Simulation summary

The reaction C4H9S* + H2O → BuSH + OH* at a full inhibitor layer of butanethiol (bound by BuSH + OH* → C4H9S* + H2O; 3.0 per nm²) on monoclinic ZrO₂(1̄11), hydroxylated (4.5 bridging OH per nm²) (A = 1.33 nm² per cell) was studied in r²SCAN+rVV10, where its length of the new O-Zr bond in the product equals 2.35 Å.